First-principles data

Formula; System; Functional; net Bader charge on Ge in the ground state [e]; Change in Ge Bader charge relative to the perfect crystal [e]
diamond-cubic Ge; As–Bi defect pair (As_Ge–Bi_Ge), at the measured lattice, charge 0, atom: Ge with 1 As at 2.44 Å and 3 Ge at 2.45 to 2.46 Å, 2.4 Å from the defect; r2SCAN; 0.08; 0.08